| compound | system | method | remark | result |
|---|---|---|---|---|
| amorphous Si3N4 film surface with NH2 and NH site densities of 4.3 and 4.3 nm⁻², respectively | reaction Mo(CO)6 → Mo(CO)5* + CO at a full inhibitor layer of butylamine (bound by BuNH2 → C4H11N*; 1.7 per nm²), 1.16 nm² periodic slab model | r2SCAN+rVV10 | not checked against measurements; its edge-sharing tetrahedra may be unusually reactive; one patch of a glass that a learned potential made; the reference layer relaxed to a lower form; the slab has a lower form | transition-state energy relative to the separated reactants 0.47 eV; transition-state energy relative to the adsorbed state 1.06 eV; ΔE_TS = E_TS(with inhibitor) − E_TS(without inhibitor), best site on each surface -0.07 eV; reaction energy to the adsorbed products, relative to the separated reactants -0.26 eV; ΔE, separated reactants → separated products -0.01 eV |
| bare Ru(0001) | reaction Ru(PhEt)(Et-chd) → Ru(PhEt)* + Et-chd* (Ru(PhEt)(Et-chd) = (1-ethyl-1,4-cyclohexadiene)(ethylbenzene)ruthenium), 1.01 nm² cell | rev-vdW-DF2//r2SCAN+rVV10 | r2SCAN+rVV10 missed its lab check on barriers; a higher saddle may lie on the way | transition-state energy relative to the separated reactants -1.66 eV |
| methyl-functionalized amorphous SiO2 (model of SiOCH) with 2.8 Si-CH3/nm² and 1.4 OH/nm² | reaction O-H* + Ru(EtCp)2 → O-Ru(EtCp)* + EtCpH (Ru(EtCp)2 = bis(ethylcyclopentadienyl)ruthenium) at a full inhibitor layer of 1,3-dimethylimidazol-2-ylidene (bound by IMe + H* → C5H9N2*; 0.7 per nm²), 1.45 nm² periodic slab model | HSE06-D3(BJ)//r2SCAN+rVV10 | not checked against measurements; one patch of a glass that a learned potential made; the slab may have a lower form | transition-state energy relative to the separated reactants 1.59 eV; transition-state energy relative to the adsorbed state 2.57 eV; ΔE_TS = E_TS(with inhibitor) − E_TS(without inhibitor), best site on each surface 0.35 eV; reaction energy to the adsorbed products, relative to the separated reactants 0.74 eV; ΔE, separated reactants → separated products 2.13 eV |
| amorphous Al2O3 with 7.2 OH per nm² | reaction [C4H12NSi]* + Ru(tmm)(CO)3 → [C4H12NSi]Ru(tmm)(CO)2* + CO (Ru(tmm)(CO)3 = tricarbonyl(trimethylenemethane)ruthenium) at a full inhibitor layer of bis(dimethylamino)dimethylsilane (bound by SiMe2(NMe2)2 + H* → SiC4H12N* + C2H7N; 1.8 per nm²), less one molecule per cell,, 1.11 nm² cell | rev-vdW-DF2//r2SCAN+rVV10 | not checked against measurements; an unconfirmed saddle; one patch of a glass that a learned potential made; the slab has a lower form | transition-state energy relative to the separated reactants 1.38 eV; transition-state energy relative to the adsorbed state 2.06 eV |
| amorphous HfO2 with 6.7×10¹⁴ OH/cm² | reaction O-H* + ZrCl4 → O-ZrCl3* + HCl, 1.19 nm² periodic slab model | HSE06-D3(BJ)//r2SCAN+rVV10 | r2SCAN+rVV10 missed its lab check on barriers; one patch of a glass that a learned potential made | transition-state energy relative to the separated reactants -1.86 eV |
| bare W(110) | reaction [C2H3O2]* + Mo(MeCp)(CO)2(NO) → [C2H3O2]Mo(MeCp)(CO)(NO)* + CO (Mo(MeCp)(CO)2(NO) = dicarbonyl(methylcyclopentadienyl)(nitrosyl)molybdenum) at a full inhibitor layer of acetic acid (bound by AcOH → C2H3O2* + ½ H2; 7.4 per nm²), 1.48 nm² cell | optB88-vdW//r2SCAN+rVV10 | not checked against measurements; an unconfirmed saddle | transition-state energy relative to the separated reactants 1.07 eV; transition-state energy relative to the adsorbed state 1.71 eV |
| TiN(100) (clean surface) | reaction MoOF4 → MoOF3* + F* at a full inhibitor layer of aniline (bound by aniline → C6H6N* + ½ H2; 4.5 per nm²), less one molecule per cell,, 1.78 nm² periodic slab model | rev-vdW-DF2//r2SCAN+rVV10 | not checked against measurements; from a constrained structure, not a true saddle | transition-state energy relative to the separated reactants -2.88 eV; transition-state energy relative to the adsorbed state -0.14 eV; ΔE_TS = E_TS(with inhibitor) − E_TS(without inhibitor), best site on each surface 0.36 eV |